Simulation summary

Calculations on Cu substituting for Ir at the Σ3 (112)[1-10] symmetric tilt grain boundary in CsCl-type IrAl (one solute atom per 0.88 nm²) with DFT-r2SCAN (remark: not checked against measurements) yield a segregation energy from a substitutional site in bulk IrAl (negative if bound) (most stable site) of -0.54 eV.